crystal	symmetry	case	functional	result
Hf2ZrScNb4	Cm, monoclinic	-	r2SCAN	volumetric mass density 8.806 g/cm3; avg. NN distance rNN 2.688 Å; unit-cell parameter a 10.07 Å; lattice parameter b 5.066 Å; c 19.21 Å; β (conventional cell) 92.98 degrees
Mn2Ge	P6_3/mmc, hexagonal	+0.75% biaxial strain parallel to (0001)	MS2	D(E) averaged from about 0.2 eV below to about 0.2 eV above EF 0.547 states/eV per atom; DOS spin polarization near EF -27.83 %; maximum local spin moment 2.793 μ_B
Lu3ScSb4	Pm-3m	-3% uniaxial strain along [111]	HSE06	calculated energy gap 0.00 eV
Ti2Pd3NiGe3	Amm2, orthorhombic	-2.25% biaxial strain parallel to (001)	PET-MAD-S 1.6 (machine-learned potential)	ΔE vs. the undeformed cell 10.90 meV atom⁻¹; mean in-plane stress σ∥ (positive = tensile) -5.061 GPa
Cu2CdSiS2Se2	C2	-	PET-MAD-S 1.6 (machine-learned potential)	mean atomic volume 20.7 Å³/atom
Sc6Se5	C2/m, monoclinic	-	r2SCAN	E_f -1.63 eV/atom
Nb2MoO8	Cmm2, orthorhombic	-3.6% uniaxial deformation along [010]	PBEsol	ΔE vs. the undeformed cell 16.05 meV atom⁻¹; uniaxial stress (+ tensile, − compressive) -9.886 GPa
Fe2Co5Ni3	P3m1, trigonal	-	PBEsol	E_f 0.02 eV/atom